| crystal | space group | system | theory | work function [eV] |
|---|---|---|---|---|
| Ba2SnBi2 | No. 71 | (001) surface, 10.2 Å thick layer | r2SCAN+D3(BJ) | 1.3 |
| Ir4Al | No. 87 | (100) surface, 9.0 Å thick layer | r²SCAN | 4.8 |